Within r2SCAN meta-GGA, an extra La atom in amorphous Mo2C (relaxed from the largest voids, mean over sites) (remark: a learned potential made the glass) is found to have a net atomic charge of La at its resting site from Bader analysis of 1.13 e, an atomic volume of La at its relaxed site from Bader analysis of 18.2 Å³, a m_La at the local minimum of 0 μB and a minimum interatomic distance to La at its resting site of 2.53 angstrom.